crystal, symmetry, functional, remark, total magnetic moment per atom [μB/atom]
Pt4Pd, No. 87, r2SCAN meta-GGA, the magnetic order is undecided, 0.21